Calculated properties

With r2SCAN+U, we obtain for Co2Rb2O5 (Cmc2_1, #36) a theoretical lowest direct bandgap of 1.73 eV.